Simulation summary

At the r²SCAN level, Pt$_{4}$ZnSi$_{3}$ in Pm, no. 6 shows a mean interband ε2 from 800 to 2500 nm of 12.